First-principles data

Zr$_4$AlAsN$_2$ [P$\bar{6}$m2] by HSE06 -> atomic volume 16.0 A^3/atom
α-PbF$_2$ [Pnma] by HSE06 (remark: doubtful: it includes the strain energy of another functional's geometry) -> ΔE vs. fluorite phase 21.83 meV per atom
WPtCu [P$\bar{6}$m2] by r2SCAN (remark: doubtful: the k-mesh, or the interpolation on it, may be too coarse) -> phonon contribution to the basal-plane electrical resistivity at 300 K 22.31 micro-ohm cm, phonon contribution to the c-axis resistivity at 300 K 13.84 micro-ohm cm, EPC constant λ 0.385, electron mean free path (EMFP) at 300 K 7.019 nm
KCdP [P$\bar{6}$m2] by PBEsol -> bulk modulus 33 GPa